DFT results

Q: What does r²SCAN+rVV10 give for P63/mmc Co(0001) on Cmce P(010)?
A: The shortest distance across is 2.20 Å and the interface dipole is 0.38 eV.

Q: What does r²SCAN+rVV10 give for a film of AlP(110) on GdAlO3(001)?
A: The work of separation is 2.12 J/m², the shortest distance across is 1.80 Å and the interface dipole is 1.57 eV.